Formula	System	Method	Smallest bonded W–W distance [Å]	Longest W–W bond length [Å]	Surface–adsorbate W–C bond length [Å]
bare W(110)	surface W atom (bonded to 10 W, and to C of the adsorbate; level with the adsorbate-free surface's top heavy atom) beside intact adsorbed 1,2,4-triazole, coverage 0.88 per nm²	r2SCAN+rVV10	2.69	3.18	2.38